r2SCAN meta-GGA gives an In atom (bonded to 5 O and 1 H; to 6 O without the defect; 1.91 Å from the defect) at an O vacancy holding two H (charge +2; as one H on metal and a hydroxyl; the missing O was bonded to 2 In and 1 Zn; nearest metals Zn at 1.9 Å, In at 2.3 Å, In at 2.5 Å, Zn at 2.7 Å and In at 3.4 Å) in amorphous indium-zinc oxide (5:1 In:Zn) (remark: such values missed their lab check, which had only other elements; a learned potential made the glass) a C_Q (e²qQ/h) of ¹¹⁵In of -161 MHz and an electric-field-gradient (EFG) asymmetry η of 0.59.
HSE06 on r2SCAN geometries predicts that an In atom (bonded to 6 O; 3.56 Å from the defect) at interstitial H (charge +1; as a hydroxyl; nearest metals In at 2.4 Å, In at 2.6 Å, Ga at 3.0 Å, In at 3.1 Å and In at 3.3 Å) in amorphous In-Ga-Zn oxide (In:Ga:Zn = 3:2:1) (remark: such values missed their lab check, which had only other elements; a learned potential made the glass) has a C_Q (e²qQ/h) of ¹¹⁵In of -218 MHz.
r2SCAN with semicore states gives an In atom (bonded to 6 O at 2.08 to 2.48 Å) in In-Ga-Zn oxide (amorphous, 1:2:1 metal atomic ratio) (defect-free, quenched sample 6) (remark: such values missed their lab check, which had only other elements; a learned potential made the glass) a C_Q (e²qQ/h) of ¹¹⁵In of -262 MHz.
LAK on r2SCAN geometries gives an In atom (bonded to 5 O; 3.67 Å from the defect) at an O vacancy (charge 0; the missing O was bonded to 1 In and 2 Ga; nearest metals Ga at 1.4 Å, In at 1.7 Å, Ga at 2.6 Å, Ga at 3.5 Å and Ga at 3.5 Å) in amorphous In-Ga oxide (In:Ga = 1:5) (remark: such values missed their lab check, which had only other elements; a learned potential made the glass; includes a lasting rearrangement of the glass) a C_Q (e²qQ/h) of ¹¹⁵In of 160 MHz.